Calculated properties

optB88-vdW//rev-vdW-DF2 run on adsorbed CC(C)O on Ir(100) (remark: the same calculation in rev-vdW-DF2 missed its lab check) finished: formation energy relative to CH4(g), H2O(g) and H2(g) = 4.50 eV
transition-state theory on rev-vdW-DF2//r2SCAN+rVV10 run on hydroxylated α-cristobalite SiO2(101) (single silanols, 4.9 OH/nm²), reaction O-Ta(NMe2)4* + H2O + H2O → O-Ta(NMe2)3(OH)* + HNMe2 + H2O (co-reactant's ligand exchange; following O-H* + Ta(NMe2)5 → O-Ta(NMe2)4* + HNMe2; the grafted Ta is bonded to one O of the surface), 1.63 nm² cell (remark: r2SCAN+rVV10 missed its lab check on barriers; a barrierless path may exist; the products lie above the transition state) finished: common logarithm of the rate coefficient in s⁻¹ for reaction from the adsorbed state at T = 100 °C = 8.5, common logarithm of the rate coefficient in s⁻¹ for reaction from the adsorbed state at T = 200 °C = 9.0, common logarithm of the rate coefficient in s⁻¹ for reaction from the adsorbed state at T = 300 °C = 9.3, common logarithm of the rate coefficient in s⁻¹ for reaction from the adsorbed state at T = 400 °C = 9.5
HSE06-D3(BJ)//r2SCAN+rVV10 run on bare anatase TiO2(001), etch step *TiF3 + HF(g) → *TiF3-F + H (on 1 OH) (HF splitting its H-F bond; once the site has reacted with 3 HF), 1.28 nm² cell (remark: not checked against measurements; the surface is metastable, as it has a lower form) finished: adsorption energy of the unreacted molecule (negative = exothermic) = -0.62 eV, reaction energy with the separated reactants as the zero of energy = -0.60 eV
r²SCAN run on gallium zinc oxide (amorphous, 5 Ga per 1 Zn), O atom (bonded to 3 Ga; 3.54 Å from the defect) at interstitial H (charge -1; as a hydroxyl; nearest metals Ga at 2.3 Å, Ga at 2.4 Å, Ga at 2.4 Å, Zn at 2.7 Å and Ga at 3.1 Å) (remark: such values missed their lab check; a learned potential made the glass; metals trap two of the electrons; includes a lasting rearrangement of the glass) finished: ¹⁷O quadrupole coupling constant (C_Q) = 4.51 MHz, EFG tensor asymmetry = 0.30
harmonic transition-state theory on optB88-vdW//rev-vdW-DF2 run on the reaction MoO2(acac)2* → MoO2(acac)* + acac* on Mo(110) precovered with 4.6 H per nm², 1.75 nm² cell, acac: acetylacetonate (remark: the same calculation in rev-vdW-DF2 missed its lab check on clean surfaces' barriers; the barrier may be too high, as the path starts above the reactants' lowest state; only an estimate, as no saddle converged; may be too fast, as any rise to the separated fragments isn't counted; further bonds break past the saddle) finished: log₁₀ of the reaction probability per gas-surface collision at 300 °C, without blocking by the layer = 0.0
transition-state theory on RPBE//r2SCAN+rVV10 run on hydroxylated bixbyite In2O3(111) with 3.4 bridging OH/nm², reaction O-H* + O-GaEt2* → (O)2GaEt* + C2H6 (later ligand exchange; following O-H* + GaEt3 → O-GaEt2* + C2H6; the grafted Ga is bonded to one O and one OH of the surface), 1.78 nm² cell (remark: r2SCAN+rVV10 missed its lab check on barriers; a lower path may exist) finished: decadic logarithm of the kinetic constant for passing over the barrier, k in s⁻¹, at 100 °C = -5.0, decadic logarithm of the kinetic constant for passing over the barrier, k in s⁻¹, at 200 °C = -1.0, decadic logarithm of the kinetic constant for passing over the barrier, k in s⁻¹, at 300 °C = 1.5, decadic logarithm of the kinetic constant for passing over the barrier, k in s⁻¹, at 400 °C = 3.3
HSE06 at r2SCAN's lattice run on monoclinic hafnium(IV) oxide, La-C pair (La_Hf–C_O), charge 0, at a 4-fold site of O, C1 symmetry finished: bond length r(C–O) in the defect centre = 1.399 angstrom
r²SCAN run on 1.3×10²¹ cm⁻³ S-doped SiC (polytype 4H, P63mc, C-site dopant fraction 2.78%), periodic array of neutral dopants, site beside 4 Si (hexagonal), at the undoped r2SCAN lattice, site symmetry m (remark: not checked against measurements; another form is close in energy, and other methods may prefer it) finished: average first-shell distance around sulfur = 2.231 angstrom, shortest bond length around S = 2.158 angstrom, longest bond distance from S to its first coordination shell = 2.442 angstrom, shift of S away from its nominal lattice site = 0.08 angstrom, mean undoped-host bond length at the substitution site = 1.886 angstrom, mean stress-free linear lattice strain = 0.495 %